DFT results

With band alignment in G0W0 (on r2SCAN's bands), we obtain for Cs₃(CO₃)Cl(001) surface in No. 62 an ionisation energy by G0W0 of 5.81 eV and an electron affinity by G0W0 at the most stable face of 0.07 eV.
Calculations on cubic spinel zinc gallate with r2SCAN, without spin-orbit coupling, at 300 K yield a density-of-states mass of the electrons of 0.26 mₑ and a density-of-states mass of the holes of 13.14 mₑ.